An interstitial Fe atom (Fe_i) in monoclinic zirconia (charge +3, 3 unpaired electrons) was studied in PBEsol (partly with r2SCAN force constants) + T-matrix (remark: not checked against measurements; the defect's scattering is probably a little low; a charged defect's resonance can depend on the cell's size; leaves out scattering by the defect's spin or reorientation; the host's anharmonic force constants fit less well than usual), where its first (lowest) phonon-scattering resonance frequency, from phase shifts, whether sharp or broad equals 3.0 THz.
Within HSE06 (partly with r2SCAN force constants) + T-matrix, substitutional Nb on the Ga site (NbGa) in indium gallium zinc oxide (ZnInGaO4) [R3m] (ordered model, charge +2) (remark: not checked against measurements; the defect's scattering is probably a little low; a charged defect's resonance can depend on the cell's size; the real, disordered material conducts heat much less well) is found to have a first (lowest) phonon-scattering resonance frequency, from phase shifts, whether sharp or broad of 3.1 THz.